3C-CSi, Cd substituting for Si
functional: HSE06
distance from the Cd atom to its nearest neighbour, C (charge -2): 2.15 Å
displacement of the Cd atom from the lattice site (charge -2): 0.00 Å